PBEsol predicts that ScCoN (space group P4/mmm) has a ΔE_f of -1.07 eV/atom. r2SCAN predicts that KAuZn3 (space group I4mm) has a magnetization M of 0.00 Bohr magnetons per atom. r2SCAN+U gives FeNi₄O₅ (space group I4/m) an average volume per atom of 9.4 Å³ per atom. optB86b-vdW predicts that Zr₂HCl₆ (space group Amm2) has a ΔE_f of -1.71 eV/atom. r2SCAN+rVV10 gives silicon mononitride (space group P6₃/mmc) a magnetization M of 0.00 Bohr magnetons per atom. r2SCAN gives Al₂Zn₂La (space group I4/mmm) a smallest principal value of the phonon-limited resistivity tensor at 300 K of 11.56 μΩ-cm, a ρ_max/ρ_min over crystal directions of 1.99, a Ziman resistivity ρ_e-ph at T = 77 K (r²SCAN) of 2.15 μΩ-cm, a phonon-limited temperature coefficient of resistivity α (r2SCAN, 300 K) of 0.37 % per K, a τ_Drude (300 K, r2SCAN) of 15.3 fs and a Drude plasma frequency calculated with r2SCAN of 4.81 eV. the Bethe-Salpeter equation (on r2SCAN's bands) gives HfGeO4 (space group I41/a) (gap: G0W0) a S_1 exciton binding energy (BSE) of 0.600 eV, an energy offset ΔE of the lowest optically bright exciton from the lowest singlet state of 0.000 meV, an energy difference ΔE between the first non-dark singlet state and the lowest singlet state of 0.000 meV, a total oscillator strength per unit volume of the lowest-energy bright exciton of 1.45 per nm³, a lowest bright exciton oscillator strength for optimally polarised light of 2.2 per nm³ and a ΔE_ST of 88.9 meV. r2SCAN+rVV10 predicts that RbBr2F (space group P4/mmm) has a magnetization M of 0.00 Bohr magnetons per atom. PBEsol predicts that Ca3Sc5Al4 (space group P4/mmm) has a ΔE_f of -0.26 eV/atom. a learned potential, harmonic, on a structure that the potential relaxed and DFT didn't gives LiH₃SeO₅ (space group P1) a MLIP-predicted lowest ω_opt(Γ) (< 0 if imaginary) of 62 cm⁻¹, a highest zone-centre mode wavenumber from an ML force field neglecting LO/TO splitting of 2956 cm⁻¹, a MLIP-predicted frequency of the softest cell-doubling mode (negative for an unstable mode) of -28 cm⁻¹, a largest imaginary phonon frequency from a machine-learning potential (given as negative, 0 if none) of -28 cm⁻¹ and a maximum phonon frequency (machine-learning potential) of 2976 cm⁻¹. r2SCAN+rVV10 gives TiCoLiO₄ (space group Imma) a ΔE_f of -2.44 eV/atom. r2SCAN gives LiTlCdO3 (space group Imm2) (metal: Li) a lower limit of the electrochemical stability window vs. Li of 2.58 V, a Q_red (first step, Li uptake) of 67 mAh/g, an oxidation potential vs. Li metal of 3.06 V and a specific capacity for lithium removal in the first oxidation step of 72 mAh/g. r2SCAN+rVV10 predicts that PbBa₇Cl₁₆ (space group Pm) has a magnetization M of 0.00 Bohr magnetons per atom. r2SCAN, quasi-harmonic to first order predicts that TiLi₄GeO₆ (space group Cm) has an α_V/3 at 300 K (r2SCAN) of 14.0 ppm/K, a r2SCAN average linear TEC in the range 300–1000 K of 17.3 ppm/K, a mode-averaged Grüneisen parameter at 300 K calculated with the r²SCAN functional of 1.04 and a r2SCAN thermal pressure coefficient at 300 K of 2.84 MPa/K. a learned potential, quasi-harmonic to first order, on a structure that the potential relaxed and DFT didn't predicts that La4Rh3 (space group I-43d) has an α_c (300 K, MLIP) of 11.0 ppm/K. r2SCAN+rVV10 predicts that LiTaN2 (space group P-6m2) has a magnetization M of 0.00 Bohr magnetons per atom. r2SCAN predicts that CaNiAl2 (space group Cmcm) has a r2SCAN resistivity of a square wire of width 8 nm at 300 K of 22.3 μΩ-cm. r2SCAN+rVV10 gives TlBa₄NaN₂ (space group Amm2) a mass density of 5.37 g/cm^3, a cohesion energy of 3.26 eV/atom and a density of states at the Fermi energy of 0.42 per eV per atom. r2SCAN+rVV10 with independent particles and HSE06's gap gives MgGa2Se4 (space group P-3m1) an ε_∞ (IPA) of 6.44, a spread in the absorption edge across light polarizations of 0.11 eV, a theoretical maximum solar cell efficiency for a film 500 nm thick of 18.9 % and an absorption coefficient at 589 nm of 0.78 per μm. r2SCAN+U predicts that Fe₄OHF₇ (space group P1) has a magnetization M of 0.00 Bohr magnetons per atom. r2SCAN, for the best-conducting or the mean polarisation gives TiHCl (space group Pmmn) a lowest plasmon resonance energy (max-conductivity or avg. polarization) of 3.52 eV. HSE06+D3 gives ottemannite Sn2S3 (space group Pnma) a magnetization M of 0.00 Bohr magnetons per atom. r2SCAN gives Te₃S (space group P3₁21) an electron band mass of 0.48 m₀. r2SCAN gives Pd₃NaH₂ (space group Cmmm) a mass density of 8.36 g/cm^3, a cohesion energy of 3.20 eV/atom and a density of states at the Fermi energy of 0.238 per eV per atom. r2SCAN+rVV10 with independent particles and HSE06's gap, at 589 nm gives Rb2SeBr4 (space group P4/mmm) a birefringence Δn at 589 nm for a photon energy below the direct gap of 0.612 and a refractive index n at 589 nm (below the direct band gap) of 2.06. r2SCAN predicts that Cu₂SrGeS₄ (space group I222) has a ΔE_f of -0.89 eV/atom. r2SCAN+rVV10 predicts that In₃TlRbBr₅ (space group P1) has a ΔE_f of -1.00 eV/atom. r2SCAN predicts that C14 Laves phase Na2Ba (space group P63/mmc) has a magnetization M of 0.00 Bohr magnetons per atom. r2SCAN with independent particles and G0W0's gap, where absorption reaches 1 per μm predicts that LaLi₃Sb₂ (space group P-3m1) (remark: by direct transitions alone, 0.83 eV above the indirect gap) has a photon energy at α = 1 × 10⁴ cm⁻¹ of 1.22 eV. r2SCAN+rVV10 predicts that Cd₃AgLuSe₅ (space group P3m1) has a ΔE_f of -0.95 eV/atom. PBEsol predicts that Al₂Ga₂NaK (space group P4mm) has a smallest principal value of the phonon-limited resistivity tensor at 300 K of 32.41 μΩ-cm, a ρ_max/ρ_min over crystal directions of 5.03, an electron-phonon resistivity at 77 K in the Ziman approximation of 8.55 μΩ-cm, a temperature coefficient of resistivity (TCR) due to electron-phonon scattering at 300 K of 0.35 % per K, an electron mean free time in the Drude model at 300 K of 6.0 fs and a DFT-PBEsol intraband plasma frequency of 4.29 eV. r2SCAN+rVV10 predicts that SnLaTlTe₃ (space group Imm2) (remark: without LO-TO splitting) has a highest optical phonon frequency at Γ of 134 cm⁻¹.